Compound	Symmetry	Case	measured	Functional	Remark	Surface energy γ [J m-2]
tetragonal CN3Ti4 (110)	P4/mmm	film thickness 8.5 Å	-	LDA	doubtful: it includes the strain energy of another functional's geometry	1.9
rhombohedral As2BeGe (11-20)	R3m	film thickness 7.6 Å	-	PW91	doubtful: it includes the strain energy of another functional's geometry	0.7
tetragonal intermetallic TaRu2Al (110)	P4/mmm	film thickness 8.8 Å	-	MACE-MPA-0 (machine-learned potential)	-	2.3
tetragonal tantalum silicide (Ta2Si)	I4/mcm	(101) slab, film thickness 5.9 Å	-	r²SCAN	doubtful: it includes the strain energy of another functional's geometry	2.8
monoclinic ordered Hf0.8Zr0.2C (100)	C2/m	film thickness 14.1 Å	-	PET-MAD-S 1.6 (machine-learned potential)	-	4.0
rhombohedral ordered Cd0.6Hg0.4S0.6Se0.4 (11-20)	R3m	film thickness 4.3 Å	-	PBE+D3(BJ)	doubtful: it includes the strain energy of another functional's geometry	0.4
hexagonal chromium phosphide (CrP)	P63/mmc	(11-20) slab, film thickness 7.6 Å	-	PBE	doubtful: it includes the strain energy of another functional's geometry	2.0
FeCu4Al5	P4/mmm	(101) surface, 11.5 Å film	-	PET-OMat-S (machine-learned potential)	-	1.6
θ-Al2O3 (001)	-	film thickness 22.0 Å	Al2O3 (phase not stated): mean surface energy = 0.905 J/m² (polycrystal)	rigid-ion Morse (force field)	-	2.5
CsCl-type AlRu (110)	-	film thickness 8.5 Å	-	r²SCAN	doubtful: it includes the strain energy of another functional's geometry	2.4
monoclinic intermetallic WMo2 (010)	C2/m	film thickness 4.4 Å	-	vdW-DF2	doubtful: it includes the strain energy of another functional's geometry	2.5
orthorhombic ordered W0.5Mo0.5N (100)	Pnnm	film thickness 9.9 Å	-	PET-OMAD-S (machine-learned potential)	-	1.9
rhombohedral ordered Hg0.8Zn0.2S (11-20)	R3m	film thickness 6.2 Å	-	PET-MAD-S 1.6 (machine-learned potential)	-	0.3
C1b MnNiSb (110)	-	film thickness 4.2 Å	-	PBE	-	1.2
rhombohedral ordered Ge0.5Si2.5C (11-20)	R3m	film thickness 6.5 Å	-	PET-OMat-S (machine-learned potential)	-	0.8
trigonal tantalum tungsten carbide (TaWC)	P3m1	(11-20) slab, film thickness 4.6 Å	-	PBE	doubtful: it includes the strain energy of another functional's geometry	3.5
Ba2OS	R-3m	(11-20) surface, 6.2 Å film	-	PBE+D3(BJ)	-	1.0
CaHfIrZn	F-43m	(110) surface, 9.4 Å film	-	PBE	doubtful: it includes the strain energy of another functional's geometry	1.0
orthorhombic ordered Sn0.5Ge0.5O2 (100)	Cmmm	film thickness 6.5 Å	-	rigid-ion Morse (force field)	-	2.0
tetragonal intermetallic CaZrAl2Pb2 (100)	I4mm	film thickness 6.4 Å	-	PBEsol	doubtful: it includes the strain energy of another functional's geometry	1.0
tetragonal intermetallic Fe3Ni2 (110)	I4/mmm	film thickness 5.3 Å	-	PBEsol	-	3.1
O2Ti(B)	C2/m	(110) slab, film thickness 7.1 Å	TiO2 (rutile, P42/mnm): mean surface energy = 2.2 J/m² (surface enthalpy)	PBEsol	-	0.7
α-Ti	P63/mmc	(11-20) surface, 8.7 Å film	Ti (P63/mmc): mean surface energy = 1.7 J/m²	PBE	doubtful: it includes the strain energy of another functional's geometry	1.9
tetragonal strontium palladium platinum arsenide (SrPdPtAs2)	P4/nmm	(110) slab, film thickness 8.9 Å	-	PBEsol	-	0.8